| Formula | Symmetry | Case | Theory | Remark | Result |
|---|---|---|---|---|---|
| beta-Ga2O3 | C2/m | Mo on Ga's site, on the Ga site with 4 O neighbours at a mean 1.84 Å, net spin 0 μB at charge +3 and 1 μB at charge +2, in a metastable form at charge +2 | DFT (r2SCAN) | such barriers missed their lab check, and real ones can be far lower | Marcus capture barrier (electron capture at charge +3) 0.15 eV |
| cubic CdTe | F-43m | under [110] uniaxial compressive stress | DFT (r2SCAN) | not checked against measurements; approximate; only a few wavevectors were tested | true stress at the first instability (an elastic one) 5.56 GPa; engineering compressive strain at the first instability 11.3 % |